DFT results

| compound | space group | case | method | remark | substitution energy [eV] |
|---|---|---|---|---|---|
| Nb2W2S7Te | P3m1 | Ta substituting for W (site 2 of 2), 1 in 6 | r2SCAN+D3(BJ)-ATM | - | -1.23 |
| chalcopyrite Sb2SnZn | - | Ag_Sn, 1 of 8 replaced | r2SCAN | - | 1.38 |
| MgCdZn2Se4 | Pmm2 | In substituting for Mg, 1 in 4 | PET-OMat-S+D3(BJ) (machine-learned potential) | - | 1.98 |
| AgAu4Cu2 | #55 | Pd_Au (12-fold site), 1 of 16 replaced | PBEsol | - | -0.16 |
| Au2CaMg2 | #10 | Ag_Au, 1 of 12 replaced | HSE06 | - | 0.87 |
| Sn3PtS5Se3 | Pm | Cl substituting for S (site 1 of 5), 1 in 10 | PET-OMat-S+D3(BJ) (machine-learned potential) | - | -0.54 |
| H6Mg2Sr | #123 | Au_Mg, 1 of 8 replaced | HSE06 | doubtful: it includes the strain energy of another functional's geometry | 2.94 |
| B2O6SnTi | #148 | Bi_Ti, 1 of 4 replaced | r2SCAN+rVV10 | doubtful: the cells may differ in a second way, such as a distortion that only some of them made, so their differences needn't come from the stated change | 6.58 |